Simulation summary

When triclinic TaNbV2O8 in P-1 is calculated with DFT-PBE, the atomic volume is 11.2 A^3/atom.

When Ca6Ge2SO in Fm-3m is calculated with DFT-PBE, the E_form is -1.25 eV/atom.

We ran MACE-MPA-0 (machine-learned potential) on Na4Mg2Se3S in Fmm2 and found that its transverse acoustic velocity vT in polycrystalline form is 2.208 km s⁻¹ and its θD^el is 241.5 K.

When rhombohedral lithium metaantimonate(11-20) surface in R-3 (10.4 Å slab) is calculated with DFT-HSE06, the E_vac − E_VBM is 8.54 eV.

When monoclinic Sn2Ge4Se3Te3 in Cm is calculated with rev-vdW-DF2 (remark: doubtful: the gap is so narrow that the bands may be inverted), the effective mass of electrons is 0.19 m0.

When orthorhombic HfZrTi2VN5 in Imm2 is calculated with DFT-PBEsol, the N(E) within ~0.4 eV of EF is 0.506 states/eV per atom, the spin polarization P close to the Fermi level is 8.51 %, the largest atomic spin magnetic moment is 0.402 Bohr magnetons and the ΔE_mix vs. Imm2 Zr2Ti2VN5 and Imm2 Hf2Ti2VN5 is -0.671 meV per atom.

When a sheet of In2SeS is calculated with PBEsol+D3(BJ), the computed band-gap energy is 1.79 eV.

We ran DFT-r2SCAN on Ta substituting for Mo in WMoO6 in P4/nmm (1 in 4) and found that its ΔE_sub is -1.47 eV.